DFT results

SevenNet-l3i5 (machine-learned potential) gives HfNbZn6 [P4/mmm] a lowest Γ-point phonon frequency excluding acoustic modes (imaginary reported as negative) of 78.21 cm^-1. DFT-r2SCAN predicts that Al2GaP3 [P3m1] (under uniaxial strain of -0.8% in the [0001] direction) has a lowest Γ-point phonon frequency excluding acoustic modes (imaginary reported as negative) of 85.68 cm^-1.